## PdRu4Zr5 (space group P4/mmm, tetragonal)
r2SCAN results
plasma frequency: 4.11 eV
rms Fermi velocity: 4.60 ×10⁵ m/s
resistivity times mean free path: 14.7 ×10⁻¹⁶ Ω m²
lowest plasma frequency: 3.96 eV
highest plasma frequency: 4.18 eV
resistivity times mean free path along best axis: 14.5 ×10⁻¹⁶ Ω m²

## Pt6RhRu (space group C2/m, monoclinic)
r2SCAN results
plasma frequency: 5.22 eV
rms Fermi velocity: 3.42 ×10⁵ m/s
resistivity times mean free path: 7.08 ×10⁻¹⁶ Ω m²
lowest plasma frequency: 4.90 eV
highest plasma frequency: 5.42 eV
resistivity times mean free path along best axis: 6.65 ×10⁻¹⁶ Ω m²

## NiCoSc2 (space group P4/mmm, tetragonal)
r2SCAN results
plasma frequency: 5.26 eV
rms Fermi velocity: 6.43 ×10⁵ m/s
resistivity times mean free path: 11.6 ×10⁻¹⁶ Ω m²
lowest plasma frequency: 5.04 eV
highest plasma frequency: 5.68 eV
resistivity times mean free path along best axis: 9.49 ×10⁻¹⁶ Ω m²

## Rh4Fe3Cr (space group P4/mmm, tetragonal)
r2SCAN results
plasma frequency: 2.65 eV
rms Fermi velocity: 2.50 ×10⁵ m/s
resistivity times mean free path: 20.9 ×10⁻¹⁶ Ω m²
spin polarisation of current: 43 %

## Ni2ZrSn (space group Fm-3m)
r2SCAN results
plasma frequency: 4.00 eV
rms Fermi velocity: 4.38 ×10⁵ m/s
resistivity times mean free path: 13.8 ×10⁻¹⁶ Ω m²

## AuAgPd (space group I4mm, tetragonal)
r2SCAN results
plasma frequency: 7.06 eV
rms Fermi velocity: 9.36 ×10⁵ m/s
resistivity times mean free path: 9.80 ×10⁻¹⁶ Ω m²
lowest plasma frequency: 6.67 eV
highest plasma frequency: 7.25 eV
resistivity times mean free path along best axis: 8.82 ×10⁻¹⁶ Ω m²

## Hf3ScCa4As8 (space group R-3m, rhombohedral)
r2SCAN results
plasma frequency: 2.53 eV
rms Fermi velocity: 5.66 ×10⁵ m/s
resistivity times mean free path: 45.7 ×10⁻¹⁶ Ω m²
lowest plasma frequency: 1.99 eV
highest plasma frequency: 2.76 eV
resistivity times mean free path along best axis: 37.7 ×10⁻¹⁶ Ω m²

## Cu15Pd2Ba2 (space group R-3m, rhombohedral)
r2SCAN results
plasma frequency: 3.82 eV
rms Fermi velocity: 5.17 ×10⁵ m/s
resistivity times mean free path: 18.8 ×10⁻¹⁶ Ω m²
lowest plasma frequency: 3.56 eV
highest plasma frequency: 4.29 eV
resistivity times mean free path along best axis: 15.4 ×10⁻¹⁶ Ω m²

## Sn2PdBa2 (space group C2/m, monoclinic)
r2SCAN results
plasma frequency: 2.10 eV
rms Fermi velocity: 3.99 ×10⁵ m/s
resistivity times mean free path: 46.6 ×10⁻¹⁶ Ω m²
lowest plasma frequency: 1.00 eV
highest plasma frequency: 3.10 eV
resistivity times mean free path along best axis: 21.6 ×10⁻¹⁶ Ω m²

## PaCeK2Se4 (space group P2/m, monoclinic)
r2SCAN+rVV10 results
plasma frequency: 0.88 eV
rms Fermi velocity: 1.74 ×10⁵ m/s
resistivity times mean free path: 117 ×10⁻¹⁶ Ω m²
lowest plasma frequency: 0.76 eV
highest plasma frequency: 1.01 eV
resistivity times mean free path along best axis: 84.8 ×10⁻¹⁶ Ω m²

## Li3Ni2H7 (space group I4/mmm)
r2SCAN results
plasma frequency: 0.79 eV
rms Fermi velocity: 2.20 ×10⁵ m/s
resistivity times mean free path: 187 ×10⁻¹⁶ Ω m²
lowest plasma frequency: 0.76 eV
highest plasma frequency: 0.81 eV
resistivity times mean free path along best axis: 185 ×10⁻¹⁶ Ω m²

## Zr5Si3P (space group P63/mcm)
r2SCAN results
plasma frequency: 3.04 eV
rms Fermi velocity: 4.10 ×10⁵ m/s
resistivity times mean free path: 22.8 ×10⁻¹⁶ Ω m²
lowest plasma frequency: 2.64 eV
highest plasma frequency: 3.71 eV
resistivity times mean free path along best axis: 15.8 ×10⁻¹⁶ Ω m²

## CsAuCl3 (space group Pm-3m)
r2SCAN+rVV10 results
plasma frequency: 3.91 eV
rms Fermi velocity: 9.24 ×10⁵ m/s
resistivity times mean free path: 29.8 ×10⁻¹⁶ Ω m²

## Al3Nb2 (space group Fdd2, orthorhombic)
r2SCAN results
plasma frequency: 3.24 eV
rms Fermi velocity: 3.54 ×10⁵ m/s
resistivity times mean free path: 17.3 ×10⁻¹⁶ Ω m²
lowest plasma frequency: 3.00 eV
highest plasma frequency: 3.44 eV
resistivity times mean free path along best axis: 15.6 ×10⁻¹⁶ Ω m²

## Ga2AuLa8 (space group C2/m, monoclinic)
r2SCAN results
plasma frequency: 2.12 eV
rms Fermi velocity: 2.50 ×10⁵ m/s
resistivity times mean free path: 29.4 ×10⁻¹⁶ Ω m²
lowest plasma frequency: 1.72 eV
highest plasma frequency: 2.32 eV
resistivity times mean free path along best axis: 25.6 ×10⁻¹⁶ Ω m²

## Rb2NaCdF6 (space group Fm-3m)
r2SCAN results
plasma frequency: 0.72 eV
rms Fermi velocity: 0.67 ×10⁵ m/s
resistivity times mean free path: 77.5 ×10⁻¹⁶ Ω m²
spin polarisation of current: -100 %